When IrNiCu3Al5 (Cm) is calculated with PET-OMat-S (machine-learned potential), the shear modulus (Hill average) is 64.13 GPa, the Young's modulus (Hill average) is 165.7 GPa, the Poisson's ratio (Hill average) is 0.292, the longitudinal speed of sound in a polycrystal is 5.654 km/s, the transverse speed of sound in a polycrystal is 3.066 km/s and the elastic Debye temperature is 422.3 K.
When KPtO6I (P312) is calculated with GGA-PBEsol, the shear modulus (Hill average) is 27.19 GPa, the Young's modulus (Hill average) is 70.47 GPa, the elastic constant C11 is 172.4 GPa, the elastic constant C12 is 88.21 GPa, the elastic constant C13 is 21.45 GPa and the elastic constant C33 is 47.39 GPa.
When intermetallic Mg3Ni2In2 (R-3m) is calculated with MACE-MPA-0 (machine-learned potential), the shear modulus (Hill average) is 27.38 GPa, the Young's modulus (Hill average) is 71.12 GPa, the elastic constant C11 is 119.0 GPa, the elastic constant C12 is 71.55 GPa, the elastic constant C13 is 21.49 GPa and the elastic constant C33 is 86.93 GPa.
We ran PET-MAD-S 1.6 (machine-learned potential) on CaCuAs (P4/nmm) and found that its shear modulus (Hill average) is 38.30 GPa, its Young's modulus (Hill average) is 95.14 GPa, its energy relative to the P63/mmc structure is 93.08 meV/atom, its Poisson's ratio (Hill average) is 0.242, its longitudinal speed of sound in a polycrystal is 4.701 km/s and its transverse speed of sound in a polycrystal is 2.743 km/s.
When intermetallic Co2Ni (P-3m1) is calculated with MACE-MPA-0 (machine-learned potential), the shear modulus (Hill average) is 105.4 GPa, the Young's modulus (Hill average) is 269.6 GPa, the elastic constant C11 is 368.7 GPa, the elastic constant C12 is 135.2 GPa, the elastic constant C13 is 111.6 GPa and the elastic constant C33 is 377.9 GPa.
When intermetallic MnPt3Ni4 (P4/mmm) is calculated with GGA-PBEsol (remark: not the ground state), the shear modulus (Hill average) is 85.87 GPa, the Young's modulus (Hill average) is 227.3 GPa, the elastic constant C11 is 370.9 GPa, the elastic constant C12 is 128.9 GPa, the elastic constant C13 is 181.3 GPa and the elastic constant C33 is 233.7 GPa.
When Ti2TaAlIr4Ru8 (Fmm2) is calculated with MACE-MPA-0 (machine-learned potential), the shear modulus (Hill average) is 111.0 GPa, the Young's modulus (Hill average) is 292.9 GPa, the Poisson's ratio (Hill average) is 0.320, the longitudinal speed of sound in a polycrystal is 5.590 km/s, the transverse speed of sound in a polycrystal is 2.879 km/s and the elastic Debye temperature is 392.9 K.
We ran r²SCAN on Ca2Sr2SiGe (P-4m2) and found that its shear modulus (Hill average) is 21.56 GPa, its Young's modulus (Hill average) is 53.46 GPa, its elastic constant C11 is 61.54 GPa, its elastic constant C12 is 29.07 GPa and its elastic constant C13 is 12.30 GPa.
We ran PET-MAD-S 1.6 (machine-learned potential) on the potassium mercury fluoride KHgF3 (Pm-3m) and found that its shear modulus (Hill average) is 11.88 GPa, its Young's modulus (Hill average) is 33.45 GPa, its elastic constant C11 is 100.6 GPa, its elastic constant C12 is 40.84 GPa, its elastic constant C44 is 5.68 GPa and its Poisson's ratio (Hill average) is 0.408.
We ran PET-OMat-S (machine-learned potential) on the ruthenium germanide Ru8Ge (I4/mmm) and found that its shear modulus (Hill average) is 117.4 GPa, its Young's modulus (Hill average) is 306.2 GPa, its elastic constant C11 is 393.9 GPa, its elastic constant C12 is 204.2 GPa, its elastic constant C13 is 184.4 GPa and its elastic constant C33 is 409.3 GPa.
When intermetallic Ca2Ag (P-62m) is calculated with PET-OMAD-S (machine-learned potential), the shear modulus (Hill average) is 13.24 GPa, the Young's modulus (Hill average) is 34.62 GPa, the energy relative to the I4/mcm structure is 10.74 meV/atom, the Poisson's ratio (Hill average) is 0.308, the longitudinal speed of sound in a polycrystal is 3.659 km/s and the transverse speed of sound in a polycrystal is 1.928 km/s.
When Mg3Cu4In (I4/mmm) is calculated with PET-OMat-S (machine-learned potential), the shear modulus (Hill average) is 37.59 GPa, the Young's modulus (Hill average) is 96.54 GPa, the elastic constant C11 is 146.0 GPa, the elastic constant C12 is 14.61 GPa, the elastic constant C13 is 62.99 GPa and the elastic constant C33 is 97.84 GPa.
We ran PET-MAD-S 1.6 (machine-learned potential) on the barium zirconium nitride BaZrN2 (I-42d) and found that its shear modulus (Hill average) is 26.10 GPa, its Young's modulus (Hill average) is 71.12 GPa, its elastic constant C11 is 184.5 GPa, its elastic constant C12 is 64.27 GPa, its elastic constant C13 is 73.42 GPa and its elastic constant C33 is 76.28 GPa.
When Cd3Hg3S2Te4 (Pm) is calculated with PET-OMat-S+D3(BJ) (machine-learned potential), the shear modulus (Hill average) is 12.63 GPa, the Young's modulus (Hill average) is 34.51 GPa, the Poisson's ratio (Hill average) is 0.366, the longitudinal speed of sound in a polycrystal is 3.008 km/s, the transverse speed of sound in a polycrystal is 1.383 km/s and the elastic Debye temperature is 146.6 K.
When KTlCdSnS4 (I222) is calculated with r²SCAN, the shear modulus (Hill average) is 14.51 GPa, the Young's modulus (Hill average) is 37.27 GPa, the Poisson's ratio (Hill average) is 0.284, the longitudinal speed of sound in a polycrystal is 3.158 km/s and the transverse speed of sound in a polycrystal is 1.733 km/s.
When TaVSi3C5 (Cm) is calculated with SevenNet-l3i5 (machine-learned potential), the shear modulus (Hill average) is 60.29 GPa, the Young's modulus (Hill average) is 163.4 GPa, the Poisson's ratio (Hill average) is 0.355, the longitudinal speed of sound in a polycrystal is 6.994 km/s, the transverse speed of sound in a polycrystal is 3.313 km/s and the elastic Debye temperature is 493.5 K.